DFT results

Calculations on Mg on a lattice site complexed with P on a lattice site (MgC–PC) in cubic diamond (carbon) with HSE yield a (0/+) donor level above the valence band of 2.19 eV, a (0/+) donor level below the conduction band of 3.11 eV, a (-/0) acceptor level above the valence band of 3.00 eV and a (-/0) acceptor level below the conduction band of 2.31 eV.
With DD-RSH-CAM, we obtain for Sb on the Sn site (SbSn) in orthorhombic SnIn2O5 [Cmcm, No. 63] a (0/+) donor level above the valence band of 4.22 eV and a (0/+) donor level below the conduction band of 0.03 eV.
Calculations on the O vacancy (VO) in orthorhombic lead uranate [Pbcm, No. 57] (Wyck. 8e, frac. coords [0.3, 0.09, 0.58]) with r2SCAN with HSE06 band edges (remark: further charges may be stable) yield a (+/2+) double donor level above the valence band of 1.51 eV and a (+/2+) double donor level below the conduction band of 1.63 eV.
Calculations on P on the Si site complexed with interstitial C (P_Si–C_i) in 4H-silicon carbide with HSE yield a (-/0) acceptor level above the valence band of 2.08 eV and a (-/0) acceptor level below the conduction band of 1.06 eV.
Calculations on Ni on Mg's site in Mg2Si2As3P [C2] with HSE yield a (-/0) acceptor level above the valence band of 1.13 eV and a (-/0) acceptor level below the conduction band of 0.71 eV.
With r2SCAN with HSE06 band edges, we obtain for the H interstitial (H_i) in tetragonal zircon bismuth vanadate (remark: further charges may be stable) a (0/+) donor level above the valence band of 2.76 eV and a (0/+) donor level below the conduction band of 0.98 eV.
With HSE, we obtain for Br on the Se site (BrSe) in tetragonal MoCu2Se4 [P-42m, No. 111] (remark: further charges may be stable) a (0/+) donor level above the valence band of 0.69 eV and a (0/+) donor level below the conduction band of 0.66 eV.
Calculations on the Cl vacancy (VCl) in triclinic TaI2Cl3 [P-1, No. 2] (site multiplicity 2, Wyckoff letter i, coordinates 0.27, 0.0, 0.25) with DD-RSH-CAM (remark: further charges may be stable) yield a (0/+) donor level above the valence band of 1.89 eV and a (0/+) donor level below the conduction band of 1.44 eV.
With r2SCAN+rVV10 with HSE06 band edges, we obtain for Mg on the Sc site (MgSc) in monoclinic ScYSe3 [C2/m, No. 12] (2d position, fractional coordinates 0, 0.5, 0.5) a (-/0) acceptor level above the valence band of 0.01 eV and a (-/0) acceptor level below the conduction band of 1.43 eV.
Calculations on the Ta interstitial (Ta_i) in cubic scandium oxide with DD-RSH-CAM yield a (4+/5+) transition level above the valence band of 3.40 eV, a (4+/5+) transition level below the conduction band of 3.88 eV, a (3+/4+) transition level above the valence band of 4.01 eV, a (3+/4+) transition level below the conduction band of 3.28 eV, a (2+/3+) triple donor level above the valence band of 4.24 eV and a (2+/3+) triple donor level below the conduction band of 3.05 eV.
With r2SCAN with HSE06 band edges, we obtain for Mg on Ga's site in CaGa2Se4 [Fddd] (site 32h at 0.08 0.3 0.25) (remark: further charges may be stable) a (-/0) acceptor level above the valence band of 0.46 eV and a (-/0) acceptor level below the conduction band of 2.57 eV.
With r2SCAN+rVV10 with HSE06 band edges, we obtain for Tm on the Sr site (TmSr) in monoclinic Al2Sr3As4 [C2/c, No. 15] (Wyck. 4e, frac. coords [0, 0.1, 0.25]) (remark: 4f levels left out) a (0/+) donor level above the valence band of 1.74 eV and a (0/+) donor level below the conduction band of 0.04 eV.